## YSc2Ru (P4/mmm)
r2SCAN results
N_4d(E_F) of Y in states/(eV·Y atom): 1.82
N_3d(E_F) of Sc in states/(eV·Sc atom): 0.61
N_4d(E_F) of Ru in states/(eV·Ru atom): 0.20

## Sc3Pd2Ag3 (P-62m)
r2SCAN results
N_3d(E_F) of Sc in states/(eV·Sc atom): 1.18
N_4d(E_F) of Pd in states/(eV·Pd atom): 0.10
N_4d(E_F) of Ag in states/(eV·Ag atom): 0.049

## hexagonal calcium iridium silicide Ca₂Ir₁₂Si₇ (No. 174)
r2SCAN results
N_3d(E_F) of Ca in states/(eV·Ca atom): 0.12
N_5d(E_F) of Ir in states/(eV·Ir atom): 0.34
N_3p(E_F) of Si in states/(eV·Si atom): 0.13

## orthorhombic barium gallium silicide Ba₄Ga₃Si (No. 25)
r2SCAN results
N_5d(E_F) of Ba in states/(eV·Ba atom): 0.38
N_4s(E_F) of Ga in states/(eV·Ga atom): 0.015
N_4p(E_F) of Ga in states/(eV·Ga atom): 0.41
N_3p(E_F) of Si in states/(eV·Si atom): 0.13

## rhombohedral nickel palladium silicide Ni₂PdSi₄ (No. 166)
r2SCAN results
N_3d(E_F) of Ni in states/(eV·Ni atom): 0.19
N_4d(E_F) of Pd in states/(eV·Pd atom): 0.18
N_3p(E_F) of Si in states/(eV·Si atom): 0.22

## monoclinic platinum rhodium telluride PtRhTe₄ (No. 10)
r2SCAN+rVV10 results
N_5d(E_F) of Pt in states/(eV·Pt atom): 0.089
N_4d(E_F) of Rh in states/(eV·Rh atom): 0.17
N_5s(E_F) of Te in states/(eV·Te atom): 0.009
N_5p(E_F) of Te in states/(eV·Te atom): 0.30

## tetragonal strontium rhodium palladium silicide SrRhPdSi₂ (No. 119)
r2SCAN results
N_4d(E_F) of Sr in states/(eV·Sr atom): 0.43
N_4d(E_F) of Rh in states/(eV·Rh atom): 0.80
N_4d(E_F) of Pd in states/(eV·Pd atom): 0.43
N_3p(E_F) of Si in states/(eV·Si atom): 0.47

## orthorhombic titanium iridium carbide Ti₄IrC₂ (No. 63)
r2SCAN results
N_3d(E_F) of Ti in states/(eV·Ti atom): 0.47
N_5d(E_F) of Ir in states/(eV·Ir atom): 0.14
N_2p(E_F) of C in states/(eV·C atom): 0.059